Task: estimate the WC result for C54 TiSi2 (+2% biaxial strain in the (001) plane, other dimensions held).
Answer: calculated band gap 0.00 eV
Experimentally, unstrained TiSi2 (face-centred orthorhombic, Fddd) has a band gap of 0 eV (a metal, no gap).

Task: estimate the HSE06 result for rhombohedral YCu3Se3 (R-3).
Answer: calculated band gap 1.93 eV
In experiments on YCu3Se3 (trigonal, P-3), the band gap is 0.88 eV (thermal gap from conductivity).

Task: estimate the HSEsol result for geikielite (MgTiO3) (R-3).
Answer: calculated band gap 5.17 eV
In the lab, it shows a band gap of 3.7 eV (298 K).

Task: estimate the B3LYP result for trigonal Cs2MnNiI6 (P-3m1).
Answer: calculated band gap 2.57 eV

Q: What does GW (G₀W₀@LDA) give for tetragonal ordered Ge0.5Si0.5C (P-4m2)?
A: The calculated band gap is 2.36 eV.

Q: What does GGA-PBEsol give for K4AgAuBi2 (C2/m) (-0.5% biaxial strain in the (100) plane)?
A: The calculated band gap is 0.96 eV.

Q: What does LDA (VWN) give for orthorhombic SrHfO3 (Imma) (+1% uniaxial strain along [100])?
A: The calculated band gap is 3.93 eV.
As measured, unstrained SrHfO3 (cubic perovskite, Pm-3m) has a band gap of 6.1 eV.

Task: estimate the SCAN result for monoclinic HfTi2SiO8 (C2/m).
Answer: calculated band gap 2.19 eV

Task: estimate the GGA-PBEsol result for tetragonal ordered Zn0.5Hg0.5Te (P-4m2) (on the lattice of CdHgTe2).
Answer: calculated band gap 0.00 eV

Q: What does GGA-PBEsol give for monoclinic HfTi2NiSi4 (Pm) (-3% biaxial strain in the (010) plane, other dimensions held)?
A: The calculated band gap is 0.00 eV.

Q: What does GGA-PBEsol give for trigonal ordered Sn0.5Si1.5Ge3Pb (P31m) (-0.8% biaxial strain in the (0001) plane)?
A: The calculated band gap is 0.00 eV.

Q: What does GW (G₀W₀@PBE) give for orthorhombic ZrSiO4 (Cmmm)?
A: The calculated band gap is 3.16 eV.
When ZrSiO4 (body-centred tetragonal, I41/amd) is measured, the band gap is 6.5 eV (approximate).